Relaxed structures from a DFT study of the reaction SiH2I2* → SiH2I* + I* on Si-terminated CoSi2(111) precovered with 3.6 CO per nm²

They can include metastable forms and reference structures, such as a clean host or a free molecule. Learned potentials proposed many of the starting structures, and made any amorphous part.

A slab (C4Co36O4Si72), relaxed in rev-vdW-DF2 with the first 54 atoms held:
116
Lattice="11.3475 0 0 -5.6737 9.8272 0 0 0 30" pbc="T T F"
Si 0 2.184 6
Si 3.783 2.184 6
Si 7.565 2.184 6
Si -1.891 5.46 6
Si 1.891 5.46 6
Si 5.674 5.46 6
Si -3.782 8.735 6
Si 0 8.735 6
Si 3.783 8.735 6
Co 1.891 1.092 6.772
Co 5.674 1.092 6.772
Co 9.456 1.092 6.772
Co 0 4.368 6.772
Co 3.783 4.368 6.772
Co 7.565 4.368 6.772
Co -1.891 7.643 6.772
Co 1.891 7.643 6.772
Co 5.674 7.643 6.772
Si 0 0 7.544
Si 3.783 0 7.544
Si 7.565 0 7.544
Si -1.891 3.276 7.544
Si 1.891 3.276 7.544
Si 5.674 3.276 7.544
Si -3.783 6.552 7.544
Si 0 6.552 7.544
Si 3.783 6.552 7.544
Si 1.891 1.092 9.088
Si 5.674 1.092 9.088
Si 9.456 1.092 9.088
Si 0 4.368 9.088
Si 3.783 4.368 9.088
Si 7.565 4.368 9.088
Si -1.891 7.643 9.088
Si 1.891 7.643 9.088
Si 5.674 7.643 9.088
Co 0 0 9.861
Co 3.783 0 9.861
Co 7.565 0 9.861
Co -1.891 3.276 9.861
Co 1.891 3.276 9.861
Co 5.674 3.276 9.861
Co -3.783 6.552 9.861
Co 0 6.552 9.861
Co 3.783 6.552 9.861
Si 0 2.184 10.633
Si 3.783 2.184 10.633
Si 7.565 2.184 10.633
Si -1.891 5.46 10.633
Si 1.891 5.46 10.633
Si 5.674 5.46 10.633
Si -3.782 8.735 10.633
Si 0 8.735 10.633
Si 3.783 8.735 10.633
Si 7.554 0.022 12.161
Si 11.32 0.017 12.182
Si 1.894 3.297 12.178
Si 5.66 3.285 12.151
Si 9.432 3.276 12.161
Si 3.766 6.54 12.178
Si -3.779 6.55 12.167
Si -0.026 6.567 12.173
Si -1.888 9.826 12.167
Co -0.011 2.216 12.949
Co 3.791 2.182 12.948
Co 5.68 5.455 12.948
Co -3.793 8.742 12.911
Co 3.75 8.731 12.949
Co 7.532 2.204 12.991
Co -1.903 5.444 12.997
Co 1.858 5.48 13
Co 0.008 8.754 12.996
Si 1.88 1.101 13.677
Si 5.658 1.104 13.723
Si 9.444 1.101 13.685
Si -0.017 4.376 13.748
Si 3.774 4.374 13.694
Si 7.548 4.377 13.723
Si -1.909 7.655 13.693
Si 1.877 7.656 13.747
Si 5.662 7.651 13.677
Si 0.005 2.208 15.231
Si 3.783 2.155 15.221
Si 5.7 5.476 15.221
Si 3.767 8.722 15.23
Si -3.829 8.764 15.172
Si 7.501 2.224 15.265
Si -1.948 5.447 15.279
Si 1.859 5.481 15.291
Si -0.016 8.794 15.278
Co 1.87 1.11 16.003
Co 9.435 1.107 15.992
Co 3.763 4.381 16.006
Co -1.918 7.661 16.006
Co 5.649 7.655 16.003
Co 5.656 1.104 16.371
Co -0.022 4.388 16.363
Co 7.547 4.38 16.371
Co 1.864 7.658 16.362
Si 11.338 0.007 16.642
Si 7.64 0.062 16.629
Si 9.443 3.184 16.632
Si 5.561 3.342 16.647
Si -0.113 6.619 16.617
Si 1.963 3.229 16.652
Si 3.859 6.516 16.653
Si -3.815 6.687 16.671
Si -2.023 9.791 16.671
C 5.647 1.065 18.116
C 0.03 4.403 18.109
C 7.571 4.416 18.117
C 1.876 7.627 18.109
O 5.653 1.046 19.278
O 0.055 4.421 19.271
O 7.586 4.425 19.279
O 1.871 7.616 19.271
